{"formula": "GaN", "case": "O in an interstitial position (O_i), charge -1, spin 1/2, about Cs symmetry, nucleus: Ga with 1 O at 1.80 Å and 3 N at 1.93 to 1.94 Å, 3.13 Å from the atom with the most spin", "xc": "r2SCAN on HSE06 geometries", "remark": "this charge is never the stable one", "quadrupole coupling eQVzz/h of ⁶⁹Ga [MHz]": 38.1, "net spin on the atom (in its Voronoi cell) [electrons]": -0.004}